rev-vdW-DF2 run on substitutional Sn replacing one Si atom in the outermost plane of the Si-terminated C49-TiSi2(021) surface, lattice constants in the order a < c < b (remark: the real surface would probably be partly covered by its own adatoms) finished: height of Sn above the clean surface's top atoms = 0.51 Å, displacement of Sn from the lattice site = 0.52 Å, distance from Sn to the nearest Si = 2.71 Å, distance from Sn to the nearest Ti = 2.98 Å, Bader charge of Sn = -0.19 e, largest displacement of a host atom = 0.14 Å